RuPd3 [No. 221] by rSCAN (remark: doubtful: it includes the strain energy of another functional's geometry) -> energy of mixing from Pd and Ru in the Fm-3m structure 185.6 meV/atom